We ran rev-vdW-DF2 on Bi2S2Se (R-3m) and found that its hole effective mass m_h* harmonically averaged over directions is 0.257 m_0, its VRH shear modulus G is 24.13 GPa, its polycrystalline Young's modulus (Hill) is 60.17 GPa, its C11 is 89.14 GPa and its C12 is 26.64 GPa.